{"compound": "O2 on Os(0001) precovered with 1/2 ML O under -4% strain", "method": "PET-MAD (a learned potential)", "O2 dissociation activation energy E_a [eV]": 0.00, "O2 adsorption energy (dissociative) [eV]": -4.87}
{"compound": "sample 9 of the Si0.5Ge0.5/amorphous Ti0.50(Si,Ge)0.50 junction with Si replaced by Sn at site 1 of plane 1 (neighbour shell of 1 Ti, 2 Ge and 2 Si)", "method": "r²SCAN (our DFT code, on VASP's structure, spin orbit: False)", "dopant segregation energy referenced to the bulk [eV]": 0.0813, "electron SBH shift [eV]": -0.0266}
{"compound": "amorphous Ti0.50(Si,Ge)0.50 contact on Si0.5Ge0.5 (sample 11) with Al next to 1 Ti, 2 Ge and 1 Si atoms at void site 1 of the film", "method": "DFT-r2SCAN", "dopant-induced volume change ΔV [Å3]": 0.677, "energy remaining after the dopant is removed [eV]": 0.0015, "unsigned residual change in volume following dopant removal [Å3]": 0.32}
{"compound": "oxygen on a monolayer of Ir on Rh on Ir(111) at +1% strain", "method": "the mean of r²SCAN and BEEF-vdW", "ΔE_ads(O, θ = 1/4 ML) [eV]": -1.76, "work-function change Δφ at 1/4 monolayer [eV]": 0.15, "energy change on swapping the surface and subsurface layers under oxygen [eV per atom]": -0.18}
{"compound": "second configuration of the Σ9(221) grain boundary in iridium", "method": "PET-MAD (a learned potential)", "boundary energy γ [J/m²]": 1.38, "grain-boundary free volume [Å]": 0.400}
{"compound": "As migration step via Si(+1)–O–Sn (Sn occupying the Si(+4) position) at crossing 33 (160° Si–O–Si angle) of the +0.7%-strained model A Si(110)–SiO2 boundary", "method": "PET-MAD (a learned potential)", "E_f (relative to the atom in c-Si) [eV]": 2.96, "energy after the jump minus energy before [eV]": -0.835}
{"compound": "oxygen chemisorbed on a one-atom-thick nickel overlayer on the (111) face of copper at +1.2 percent strain", "method": "the mean of r²SCAN and BEEF-vdW", "ΔE_ads(O, θ = 1/4 ML) [eV]": -2.67, "ΔE_ads(O, 1/4 → 1/2 ML) [eV]": -1.85, "differential O chemisorption energy (1/2 → 1 ML) [eV]": -0.39, "perpendicular O vibrational frequency at 1/4 ML [cm-1]": 455, "energy change on swapping the surface and subsurface layers under oxygen [eV per atom]": 0.35}
{"compound": "SiHF insertion into H3Si-Cl", "method": "OrbMol (a learned potential, on PBE0 structures)", "E(separated reactants) − E(complex) [kJ mol⁻¹]": 24.09, "insertion TS energy relative to isolated reactants [kJ mol⁻¹]": 10.97, "energy change of the reaction [kJ mol⁻¹]": -186.56}
{"compound": "oxygen on Pt(111)", "method": "r²SCAN (our DFT code, four layers)", "ΔE_ads(O, θ = 1/4 ML) [eV]": -1.22, "ΔE_ads(O, 1/4 → 1/2 ML) [eV]": -0.682, "differential O chemisorption energy (1/2 → 1 ML) [eV]": 0.524, "work-function change Δφ at 1/4 monolayer [eV]": 0.09, "perpendicular O vibrational frequency at 1/4 ML [cm-1]": 471}
{"compound": "oxygen on V(110), after 300 L of O2 at 250 K", "method": "kinetic Monte Carlo on BEEF-vdW (Quantum ESPRESSO)", "oxygen coverage [ML]": 1}
{"compound": "Σ3 twist (110) grain boundary in Cu with its roomy atom taken out, in a 2-fold cell", "method": "PET-MAD (a learned potential)", "segregation energy per defect [eV]": -0.19, "boundary energy γ [J/m²]": 1.05, "grain-boundary free volume [Å]": 0.292}
{"compound": "amorphous Ti0.62(Si,Ge)0.38 contact on Si0.5Ge0.5 (sample 1) with S next to 2 Ti, 3 Ge and 1 Si atoms at void site 3 of the film", "method": "r²SCAN (VASP, relaxed)", "dopant segregation energy referenced to the bulk [eV]": -3.39, "electron SBH shift [eV]": 0.0227, "dopant-induced volume change ΔV [Å3]": 5.22}
{"compound": "oxygen on the (111) face of nickel subjected to +4.8% strain", "method": "the mean of r²SCAN and BEEF-vdW", "ΔE_ads(O, θ = 1/4 ML) [eV]": -2.58, "perpendicular O vibrational frequency at 1/4 ML [cm-1]": 443, "energy change on swapping the surface and subsurface layers under oxygen [eV per atom]": 0.00}
{"compound": "substitutional P on Si site 3 (4 Ti and 2 Si neighbors) in layer 1 of the a-Ti0.50Si0.50/Si interface (sample 7)", "method": "PET-MAD (a learned potential, unrelaxed)", "dopant segregation energy referenced to the bulk [eV]": -0.756}
{"compound": "oxygen on a monolayer of Zn on Os(0001)", "method": "the mean of r²SCAN and BEEF-vdW", "ΔE_ads(O, θ = 1/4 ML) [eV]": -1.93, "ΔE_ads(O, 1/4 → 1/2 ML) [eV]": -1.47, "differential O chemisorption energy (1/2 → 1 ML) [eV]": 0.48, "work-function change Δφ at 1/4 monolayer [eV]": 0.70, "perpendicular O vibrational frequency at 1/4 ML [cm-1]": 402, "energy change on swapping the surface and subsurface layers under oxygen [eV per atom]": 0.84}
{"compound": "Σ13(510) grain boundary in copper with interstitial sulfur at site 1 and the host atoms at the roomy site and the compressed site removed", "method": "PET-MAD (a learned potential)", "segregation energy per defect [eV]": -0.756, "grain-boundary free volume [Å]": 1.00}
{"compound": "S-doped a-Ti0.50Ge0.50/Ge contact (sample 1, dopant on Ge site 2 in plane 2, with 4 Ge neighbors)", "method": "r²SCAN (VASP, relaxed)", "dopant segregation energy referenced to the bulk [eV]": -0.982, "electron SBH shift [eV]": -0.408, "dopant-induced volume change ΔV [Å3]": 5.69}
{"compound": "P in a void of the film (site 2, with 2 Ti, 3 Ge and 1 Si as neighbours) at a contact of amorphous Ti0.50(Si,Ge)0.50 on Si0.5Ge0.5, sample 17", "method": "PET-MAD (a learned potential, unrelaxed)", "dopant segregation energy referenced to the bulk [eV]": 1.39}
{"compound": "Ga for Si in the film (site 5, with 7 Ti and 1 Si as neighbours) at a contact of amorphous Ti0.50Si0.50 on Si, sample 9", "method": "DFT-r2SCAN", "dopant-induced volume change ΔV [Å3]": 1.68, "energy remaining after the dopant is removed [eV]": 0.00078, "unsigned residual change in volume following dopant removal [Å3]": 0.27}
{"compound": "SiO2/Si(110) interface (structure D) with Ge moving from O via Si⁴⁺ to O-site Se (around site 12, Si-O-Si bridge angles 128° and 127°)", "method": "DFT-HSE06", "E_f (relative to the atom in c-Si) [eV]": 3.51, "energy after the jump minus energy before [eV]": -0.542}
{"compound": "the insertion of AlH into H3Si-SiH3", "method": "OrbMol (a learned potential, on PBE0 structures)", "energy change of the reaction [kJ mol⁻¹]": -96.65}
{"compound": "pathway for B(OH) insertion into the H3Si-SiH3 bond", "method": "CCSD(T) at the basis limit", "insertion TS energy relative to isolated reactants [kJ mol⁻¹]": 74.84, "energy change of the reaction [kJ mol⁻¹]": -168.29, "triplet energy of the inserting species relative to its singlet [kJ mol⁻¹]": 299.75}
{"compound": "C2F4-loss channel of HF2Si–CF2CF3", "method": "OrbMol (a learned potential, on PBE0 structures)", "E_a [eV]": 1.848, "reaction energy ΔE [eV]": -0.141}
{"compound": "B-doped a-Ti0.50Si0.50/Si contact (sample 5, dopant on Si site 1 in plane 4, with 4 Si neighbors)", "method": "a tunnelling model on HSE06 with spin–orbit coupling", "log10 of the specific contact resistance in Ω cm²": -9.14}
{"compound": "the insertion of Al(OH) into H3Si-NH2", "method": "CCSD(T) at the basis limit", "E(separated reactants) − E(complex) [kJ mol⁻¹]": 23.96, "insertion TS energy relative to isolated reactants [kJ mol⁻¹]": 63.60, "energy change of the reaction [kJ mol⁻¹]": -115.30}
{"compound": "Sb for Ge in plane 2 (site 7, with 1 Ti, 2 Ge and 1 Si as neighbours) at a contact of amorphous Ti0.50(Si,Ge)0.50 on Si0.5Ge0.5, wide sample 9", "method": "DFT-r2SCAN", "dopant-induced volume change ΔV [Å3]": 8.18, "energy remaining after the dopant is removed [eV]": 0.00076, "unsigned residual change in volume following dopant removal [Å3]": 0.23}
{"compound": "P-doped Rh Σ11(113) GB (interstitial site 3)", "method": "PET-MAD (a learned potential)", "segregation energy per defect [eV]": -1.09, "boundary energy γ [J/m²]": -1.03, "grain-boundary free volume [Å]": 0.985}
{"compound": "(10-11) GB in ruthenium missing its loosely packed atom", "method": "PET-MAD (a learned potential)", "segregation energy per defect [eV]": 0.332, "boundary energy γ [J/m²]": 3.54, "grain-boundary free volume [Å]": 0.931}
{"compound": "Sb-doped a-Ni0.50Si0.50/Si contact (sample 3, dopant on Si site 4 in plane 2, with 4 Si neighbors)", "method": "PET-MAD (a learned potential, unrelaxed)", "dopant segregation energy referenced to the bulk [eV]": -0.398}
{"compound": "Sn-doped a-Mo0.33Si0.67/Si contact (sample 3, dopant on Si site 1 in plane 4, with 4 Si neighbors)", "method": "r²SCAN (VASP, relaxed, force limit: 0.01)", "dopant segregation energy referenced to the bulk [eV]": 0.259, "electron SBH shift [eV]": -0.0582, "dopant-induced volume change ΔV [Å3]": 6.60}
{"compound": "substitutional S on Si site 1 (1 Ti and 4 Si neighbors) in layer 2 of the a-Ti0.50Si0.50/Si interface (sample 11)", "method": "a tunnelling model on r²SCAN (our DFT code, unrelaxed)", "log10 of the specific contact resistance in Ω cm²": -9.31}
{"compound": "elementary P diffusion step along the O–Si⁴⁺–O linkage around site 31 (θ(Si–O–Si) = 156°, 168°) at the model C Si(110)–SiO2 interface", "method": "PET-MAD (a learned potential)", "E_f (relative to the atom in c-Si) [eV]": 4.47, "energy after the jump minus energy before [eV]": -0.548}